First-principles data

Q: What does r2SCAN+rVV10 in VASP give for N2O adsorbed on bare amorphous InGaZnO4 (coverage 0.86 per nm², intact) (remark: not checked against measurements; one small patch, and a learned potential made the glass)?
A: The Ead (negative values indicate attraction to the surface) is -0.62 eV.

Task: estimate the r²SCAN result for O-site S complexed with N at an interstitial site in monoclinic hafnium oxide (P2₁/c, monoclinic) (charge state -3, at the O site coordinated by 3 Hf at 2.04–2.14 Å).
Answer: Bader partial charge q on one oxygen atom lying 4.8 Å from the defect center -1.34 e, Bader partial charge q on one oxygen atom lying 5.2 Å from the defect center -1.31 e and Bader partial charge q on one hafnium atom lying 6.0 Å from the defect center 2.52 e

Q: What does harmonic transition-state theory on optB88-vdW//rev-vdW-DF2 give for the reaction Mo((CH3)3CN)N* → Mo((CH3)3CN)* + N* on Mo/N-terminated β-Mo2N(001) (remark: the same calculation in rev-vdW-DF2 missed its lab check on barriers; the program warned about an electronic state)?
A: The log10 kf(200 °C) in s⁻¹ is 1.9, the log10 kf(300 °C) in s⁻¹ is 3.9, the log10 kf(400 °C) in s⁻¹ is 5.3 and the base-10 logarithm of the per-site reverse rate constant in s⁻¹ at 300 °C and unit coverages is 6.5.

Task: estimate the LAK result for MgAg₂Zn (Fm3̄m, cubic) (relaxed using the r2SCAN functional).
Answer: G/A (ballistic) across (001) 0.851 ×10¹⁵ S/m², G/A (ballistic) across (110) 0.836 ×10¹⁵ S/m² and G/A (ballistic) across (111) 0.877 ×10¹⁵ S/m²